Simulation summary

Task: estimate the DFT-PBEsol result for InSc3O6 [Cm].
Answer: average first-shell bond length around the Sc site 2.088 Å

Q: What does DFT (r2SCAN) give for an ultrathin sheet of ScTeCl (same cell size and shape as GaTeCl) (remark: doubtful)?
A: The average first-shell bond length around the Sc site is 2.264 Å.

Task: estimate the DFT-PBE result for ScGaO₃ [Cm, monoclinic].
Answer: average first-shell bond length around the Sc site 2.095 Å